First-principles data

Formula; System; Method; Remark; Result
Si (Fd-3m) with Bi on 1.85% of the Si sites (9.2×10²⁰ cm⁻³); periodic array of neutral dopants, at the undoped r2SCAN lattice, no spin-orbit coupling; HSE06 on r2SCAN geometries; not checked against measurements; impurity scattering potential for electrons (rms matrix element times cell volume) at q = 1.09 Å⁻¹ and 0.14 eV from the conduction band edge 54 eV Å³
4H-SiC (P63mc) with P on 1.56% of the Si sites (7.6×10²⁰ cm⁻³); periodic array of neutral dopants, site beside 4 C (quasi-cubic), at the undoped r2SCAN lattice, site symmetry 3m, no spin-orbit coupling; TASK on r2SCAN geometries; "not checked against measurements; another form is close in energy, and other methods may prefer it"; impurity scattering potential for electrons (rms matrix element times cell volume) at q = 1.18 Å⁻¹ and 0.00 eV from the conduction band edge 21 eV Å³
Zr-doped InGaZnO₄ (R3m, 6.25% of In sites, 7.7×10²⁰ cm⁻³); gallium and zinc occupying different crystal layers, neutral dopant superlattice, r2SCAN cell parameters of the undoped host, SOC excluded; TASK on r2SCAN geometries; not checked against measurements; impurity scattering potential for electrons (rms matrix element times cell volume) at q = 0.60 Å⁻¹ and 1.09 eV from the conduction band edge 42 eV Å³
4H-SiC (P63mc) with Ge on 2.78% of the C sites (1.3×10²¹ cm⁻³); periodic array of neutral dopants, site beside 4 Si (quasi-cubic), at the undoped r2SCAN lattice, site symmetry 3m, no spin-orbit coupling; LAK on r2SCAN geometries; "not checked against measurements; another form is close in energy, and other methods may prefer it"; impurity scattering potential for electrons (rms matrix element times cell volume) at q = 0.79 Å⁻¹ and 0.40 eV from the conduction band edge 14 eV Å³